First-principles data

| Formula | Space group | Case | Functional | Ionization energy [eV] |
|---|---|---|---|---|
| Rb3TaSe2Po2 (1 1 0) surface | Fmm2 | film 8.5 angstroms in thickness | DFT (r2SCAN) | 4.94 |